Computed values

perovskite strontium cobaltite (+1% biaxial strain in the (001) plane) was studied in RPBE, where its calculated bandgap equals 0.00 eV.